Calculated properties

Within PBEsol, NpSi2 (neptunium disilicide) (C2/c) ((001) plane strained biaxially by +4.5%) (remark: doubtful: the result may have an error that comes from the set-up or the analysis) is found to have a max. atomic spin moment ms of 3.461 Bohr magnetons.

intermetallic MnFe4Al3 (P4/mmm) was studied in PBEsol, where its bulk modulus B0 equals 208 GPa.

Within r2SCAN, BeZnSeTe (P3m1) is found to have a D_calc of 5.117 g/cm^3, a mean nearest-neighbor separation of 2.403 Å, a lattice constant a of 4.006 Å, a unit-cell edge length c of 19.68 Å and a mean bond length between the Be site and its 4 nearest neighbours of 2.403 Å.

Ti2ZrHfC2N2 (C2/m) was studied in SevenNet-0 (machine-learned potential), where its ΔHf equals -1.31 eV/atom.

Within r2SCAN-L, the magnesium mercury zinc selenide Mg2Hg2ZnSe5 (Imm2) is found to have an effective mass of electrons of 0.11 m0.

Within HSE06, Hg3Be5S7Se (P3m1) (+0.8% biaxial strain in the (10-10) plane) is found to have a unit-cell edge length c of 25.42 Å, a D_calc of 5.271 g/cm^3, a mean nearest-neighbor separation of 2.209 Å, a distance from mercury to the closest atom in its first coordination shell of 2.463 Å, a maximum distance from Hg to its first-shell neighbors of 2.527 Å and a strain along the (10-10) plane normal of -0.656 %.

Within PBEsol+SOC, the iron copper aluminum carbide Fe2CuAlC (P4/mmm) is found to have a density of states within about 0.2 eV of the Fermi energy of 0.866 states/eV per atom, a max. atomic spin moment ms of 0.559 Bohr magnetons and a maximum absolute local orbital moment of 0.016 Bohr magnetons.

Within PET-MAD-S 1.6 (machine-learned potential), the copper germanide Cu8Ge (I4/mmm) ((001) plane strained biaxially by -1%) is found to have an average volume per atom of 11.8 Å3/atom.

MgZrF6 (P4/mmm) (+2.4% biaxial strain in the (001) plane) was studied in PBE0, where its average volume per atom equals 17.5 Å3/atom.

simple cubic phosphorus was studied in HSE06+D3(BJ), where its bulk modulus B0 equals 159 GPa. Experimentally, it has a bulk modulus of 70.7 GPa (6-coordinate, high-pressure phase).

Within HSE12, CaPAsO6 (P312) is found to have an effective mass of electrons of 0.55 m0.

intermetallic CuIn5 (P4/mmm) (ε_biax = -4.5% in the (100) plane, all other strains zero) was studied in LDA, where its calculated bandgap energy equals 0.00 eV.

Cs2Cu2HfSe4 (C222) was studied in vdW-DF3-opt1, where its calculated direct band gap equals 1.968 eV.

Sr4Zn (I4/mmm) (-1.2% biaxial strain in the (100) plane) was studied in HSE06, where its density of states within about 0.2 eV of the Fermi energy equals 0.971 states/eV per atom, its E_strained − E_unstrained equals 1.482 meV per atom and its ⟨σ∥⟩ (tension positive) equals -0.398 GPa.

Within r2SCAN, the strontium tantalum oxide Sr6TaO8 (Fm-3m) ((001) plane strained biaxially by -3%) is found to have an average volume per atom of 16.9 Å3/atom.

Within r2SCAN, the calcium cobalt nickel silicide Ca2Co3NiSi4 (C222) (remark: doubtful: it includes the strain energy of another functional's geometry) is found to have a ΔHf of -0.58 eV/atom.